Task: estimate the DFT (r2SCAN) result for LiCu2Sn (space group P63/mmc).
Answer: shear modulus μ 51 GPa and Young's modulus (Y) 127 GPa

Task: estimate the DFT (PBE) result for CePd3Ga2 (space group P6/mmm).
Answer: magnetization M 0.19 μB per atom